Calculated properties

* C dangling bond back-bonded to three Si atoms near the Al2O3/4H-SiC(0001) interface, 1.0 Å into the 4H-SiC from interface 2, the C face, (000-1), of 4H-SiC against Al2O3, total charge +1, reaction: C-H → bare C + H in a nearby bond: r²SCAN + harmonic transition-state theory (remark: one path at one site in one model; only H's modes are counted; no tunnelling; the same calculation in HSE06 missed its lab check) kinetic isotope effect on the forward rate, hydrogen over deuterium (at 125 °C) 3.8, kinetic isotope effect on the forward rate, hydrogen over deuterium (at 400 °C) 2.3
* a-InGaZnO4 (cooling rate 270 K/ps), O atom (bonded to 1 Ga and 3 Zn at 1.92 to 2.13 Å), defect-free, quenched sample 5: HSE06 on r²SCAN geometries (remark: such values missed their lab check; a learned potential made the glass) quadrupole coupling C_Q of ¹⁷O 1.31 MHz